With ωB97M-V//r²SCAN+rVV10, we obtain for H2 adsorbed on methylated amorphous SiO2 (a model of SiOCH), with 2.8 Si-CH3 and 1.4 OH per nm², carrying the product of O-H* + MoF6 → O-MoF5* + HF (1.45 nm² cell) (remark: not checked against measurements; one patch of a glass that a learned potential made; the slab may have a lower form) a molecular adsorption energy (negative if bound) of -0.10 eV.

With rev-vdW-DF2//r²SCAN+rVV10, we obtain for HfCl4 adsorbed on a full inhibitor layer of 2,2,6,6-tetramethyl-3,5-heptanedione (enol) (bound by Hthd + OH* → C11H19O2* + H2O; 1.7 per nm²), less one molecule per cell, on a-HfO2 slab with 6.7 surface OH per nm² (in-plane cell area 1.19 nm²) (remark: not checked against measurements; one patch of a glass that a learned potential made) a molecular adsorption energy (negative if bound) of -2.17 eV.

With optB88-vdW//r²SCAN+rVV10, we obtain for bis(ethylcyclopentadienyl)ruthenium adsorbed on a full inhibitor layer of butylphosphonic acid (bound by BuPO3H2 → PC4H10O3* + ½ H2; 5.4 per nm²) on bare W(110) slab (in-plane cell area 1.48 nm²) (remark: not checked against measurements) a molecular adsorption energy (negative if bound) of -0.75 eV.

Calculations on (cyclopentadienyl)tris(dimethylamido)hafnium adsorbed on a full inhibitor layer of trichloro(propyl)silane (bound by Si(nPr)Cl3 → SiC3H7Cl* + 2 Cl*; 1.3 per nm²), less one molecule per cell, on bare Ru(0001) slab (in-plane cell area 1.57 nm²) with r²SCAN+rVV10 (remark: not checked against measurements; the inhibitors move aside, over an unknown barrier) yield a molecular adsorption energy (negative if bound) of -3.74 eV.

Calculations on TiCl4 adsorbed on a full inhibitor layer of acetylacetone (enol) (bound by Hacac + NH2* → C5H7O2* + NH3; 3.4 per nm²), less one molecule per cell, on amorphous Si3N4 film surface with NH2 and NH site densities of 4.3 and 4.3 nm⁻², respectively (in-plane cell area 1.16 nm²) with HSE06-D3(BJ)//r²SCAN+rVV10 (remark: not checked against measurements; one patch of a glass that a learned potential made; the slab has a lower form) yield a molecular adsorption energy (negative if bound) of -1.09 eV.

Calculations on tetrakis(dimethylamido)hafnium adsorbed on a full inhibitor layer of ethanol (bound by EtOH + OH* → C2H5O* + H2O; 5.4 per nm²), less one molecule per cell, on a-Al2O3 slab with 7.2 surface OH per nm² (in-plane cell area 1.11 nm²) with rev-vdW-DF2//r²SCAN+rVV10 (remark: not checked against measurements; one patch of a glass that a learned potential made; the slab has a lower form) yield a molecular adsorption energy (negative if bound) of -0.77 eV.

With rev-vdW-DF2//r²SCAN+rVV10, we obtain for MoO2Cl2 adsorbed on a full inhibitor layer of diethyl sulfide (bound by Et2S → C2H5S* + C2H5*; 2.2 per nm²) on bare (100) face of TiN (in-plane cell area 1.78 nm²) (remark: not checked against measurements) a molecular adsorption energy (negative if bound) of -2.49 eV.

Calculations on tetrakis(dimethylamido)hafnium adsorbed on a full inhibitor layer of 1-hexyne (bound by BuCCH → C6H9* + ½ H2; 6.1 per nm²) on bare Cu(111) slab (in-plane cell area 1.48 nm²) with optB88-vdW//r²SCAN+rVV10 (remark: not checked against measurements) yield a molecular adsorption energy (negative if bound) of -0.65 eV.